{"compound": "quartz (silicon dioxide)", "space_group": "P3221, No. 154", "system": "C_O–K_i center, in its lowest form at each charge", "method": "hybrid DFT (HSE06)", "remark": "the supercell may bias an open shell's anisotropy; not checked against measurements", "defect level E(0/-1) − Ev, hydrostatic strain with ΔV/V₀ = -1.5% [eV]": 4.176, "defect level E(0/-1) − Ev, hydrostatic strain with ΔV/V₀ = +1.5% [eV]": 4.169, "(0/-1) charge transition level above the VBM at -2% biaxial strain in the (001) plane [eV]": 4.176, "(0/-1) charge transition level above the VBM at +2% biaxial strain in the (001) plane [eV]": 4.155, "thermodynamic transition level (0/-1) relative to the valence band maximum, uniaxial stress along [100] giving -1% strain, energetically preferred orientation [eV]": 4.173, "thermodynamic transition level (0/-1) relative to the valence band maximum, uniaxial stress along [100] giving +1% strain, energetically preferred orientation [eV]": 4.161}
{"compound": "adsorbate-free NiAl(110)", "system": "ordered monolayer of the phosphonic acid C8H19O3P (R-PO(OH)2 → RPO3H* + ½ H2, R = octyl), 4.33 molecules per nm², 1 per cell", "method": "rev-vdW-DF2", "remark": "this kind of calculation missed its lab check; such changes were mostly too negative", "work function shift ΔΦ on coating [eV]": -1.92}
{"compound": "added oxygen atom in amorphous Ni60Nb40", "system": "in one cell, at the most stable site, with nearby atoms Nb 2.14, Nb 2.18, Nb 2.25, Nb 2.26, Nb 2.26, Nb 2.72 Å away", "method": "DFT (r2SCAN)", "remark": "a most stable site has a host atom moved to another place, and a lower one may have been missed; a learned potential made the glass", "lowest of the three normal-mode frequencies of oxygen in a rigid host [cm^-1]": 293, "frequency of the second-lowest of the three oxygen vibrational modes with the host held fixed [cm^-1]": 336, "vibration frequency of the stiffest of the three oxygen modes in a static host [cm^-1]": 382}
{"compound": "amorphous InGaZnO_x (In/Ga/Zn molar ratio 3/2/1)", "system": "Ga atom (bonded to 5 O; 3.65 Å from the defect) at an O vacancy holding one H (charge -1; as H on metal; the missing O was bonded to 2 In and 2 Ga; nearest metals Ga at 1.6 Å, In at 2.1 Å, Ga at 2.2 Å, In at 2.8 Å and Zn at 3.4 Å)", "method": "HSE06 on r2SCAN geometries", "remark": "such values missed their lab check; a learned potential made the glass; it may ionize in a larger cell; metals trap two of the electrons, and in HSE06 such forms are almost never as stable as charge +1; the sign means little, as η is near 1", "⁷¹Ga quadrupole coupling C_Q (eQV_zz/h) [MHz]": -6.5}
{"compound": "α-Al2O3(0001) hydroxylated to 15.3 bridging OH per nm²", "system": "one impact of a neutral 50 eV Ar atom, incident along the normal, on a line that passes 1.44 Å from H 0.8 Å above the top and 0.95 Å from O at the top, slab at 0 K", "method": "r2SCAN molecular dynamics", "remark": "not checked against measurements; a longer run might end differently; one trajectory, not a mean", "post-relaxation number of broken bonds between the remaining slab atoms": 10, "bond formation count in the slab between the remaining atoms, after relaxing": 3}
{"compound": "gas-phase silylation Cu(dmap)2 + SiH2Cl2 → Cu(SiHCl2)(dmap) + Hdmap", "system": "Hdmap: 1-dimethylamino-2-propanol, dmap: 1-dimethylamino-2-propoxide", "method": "ωB97X-D3(BJ)", "molar reaction entropy ΔrS at T = 298 K and p = 1 bar [J/(mol K)]": 39.1, "ΔZPE of reaction [kJ/mol]": 6.4}
{"compound": "CdTe (cadmium telluride)", "system": "Te_i, net spin 0 μB at charge +2 and 1 μB at charge +1", "method": "DFT (r2SCAN)", "remark": "the same atoms are lower as another defect; one vibration describes it poorly; one charge would lose its carrier to a band; such values missed their lab check", "ħω_eff, charge state q = +2, along the +2/+1 configuration coordinate [meV]": 8, "Huang–Rhys S of the final charge state +1 after a vertical transition at the geometry of charge state +2": 93, "ħω_eff, charge state q = +1, along the +2/+1 configuration coordinate [meV]": 8, "free-to-bound emission linewidth at 0 K (electron capture in charge state +2) [eV]": 0.14}
{"compound": "w-Al0.67Sc0.33N(0001) capacitor (Pt(111) electrodes, shorted, V = 0)", "system": "8 cation planes thick, ordered alloy with zigzag chains of the rarer cation, fcc Pt strained to fit the film, single domain, with 1/3 F added for each outermost cation at its top interface, polarized toward the top interface", "method": "RPBE on r2SCAN+rVV10 geometries", "remark": "not checked against measurements", "change in electron barrier height at the top interface relative to the stoichiometric interface [eV]": -1.19}
{"compound": "reaction SiH(CH3)3* → SiH(CH3)2* + CH3* on Ir(111) precovered with 1.9 hfac per nm²", "system": "1.61 nm² cell, hfac: hexafluoroacetylacetonate", "method": "RPBE//rev-vdW-DF2", "remark": "the barrier may be too high, as the path starts above the reactants' lowest state; further bonds break past the saddle", "saddle-point energy with respect to the gaseous reactant [eV]": 3.32}
{"compound": "gaseous ZnMe(NEt2)", "system": "name: (diethylamido)(methyl)zinc", "method": "binary-encounter-Bethe (BEB) theory on G0W0 levels//ωB97X-D3(BJ)", "remark": "not checked against measurements", "electron energy at which the ionization cross section peaks [eV]": 78}
{"compound": "hydroxylated m-HfO2(-111) surface bearing 2.3 terminal and 2.3 bridging OH plus 2.3 H2O per nm²", "system": "reaction O-H* + GaMe3 → O-GaMe2* + CH4 (first ligand exchange), 1.31 nm² cell", "method": "rev-vdW-DF2//r2SCAN+rVV10", "remark": "r2SCAN+rVV10 missed its lab check on barriers; other bonds change too", "activation barrier relative to the adsorbed state [eV]": 0.62, "overall energy barrier including desorption (largest rise from any state to a later one) [eV]": 0.62}
{"compound": "O interstitial (O_i) near the interface, o-Hf0.5Zr0.5O2(100) on a-SiO2", "system": "3.0 Å into the orthorhombic Hf0.5Zr0.5O2 from interface 2, bonded to 1 Hf + 2 Zr at charge +1, bonded to 1 Hf + 2 Zr at charge -2", "method": "HISS", "remark": "one site in one model; the defect moves or rebonds away from this site; its depth differs with its charge; the same calculation in HSE06 missed its lab check", "(0/-2) charge transition level above the VBM of orthorhombic Hf0.5Zr0.5O2 [eV]": 3.01}
{"compound": "[Sc(H2O)7]³⁺(aq) + C6H4O2²⁻(aq) ⇌ [Sc(C6H4O2)(H2O)4]⁺(aq) + 3 H2O", "system": "ligand, in any protonation state: catecholate", "method": "LC-ωPBE-D3(BJ)/SMD//B3LYP-D4 with no outer waters", "remark": "the same calculation in ωB97M-V/SMD missed its lab check; the method's mean absolute error on like measurements is 10.4 log units", "log10 of the stability constant at 25 °C": 40.6}
{"compound": "amorphous Ga2O3 (a-Ga2O3)", "system": "Ga atom (bonded to 5 O; 3.79 Å from the defect) at interstitial H (charge -1; as H on metal; nearest metals Ga at 1.6 Å, Ga at 2.8 Å, Ga at 2.9 Å, Ga at 3.0 Å and Ga at 3.2 Å)", "method": "DFT (r2SCAN)", "remark": "such values missed their lab check; a learned potential made the glass; usually not the lowest form at this charge", "⁷¹Ga quadrupole coupling C_Q (eQV_zz/h) [MHz]": -13.2, "electric field gradient asymmetry parameter": 0.55}
{"compound": "aqueous [Mn(C6H5O2)(H2O)4]⁺", "system": "octahedral, sextet, ligand bound by 1 phenolic O and 1 phenolic OH, protonated at coordinated phenolic O; ligand, in any protonation state: catecholate", "method": "ωB97M-V/SMD//B3LYP-D4 with 12 explicit outer waters", "Σq_IAO(outer H2O) [e]": 0.25}
{"compound": "zinc-blende GaAs", "space_group": "F-43m", "system": "N on As's site next to a vacancy of As, net spin 0 μB at charge +1 and 1 μB at charge 0", "method": "hybrid DFT (HSE06)", "remark": "one charge is never the lowest (negative U)", "mass-weighted displacement ΔQ between charge states +1 and 0 [amu^½ Å]": 4.90, "peak atomic displacement for the +1/0 charge-state pair [Å]": 0.53}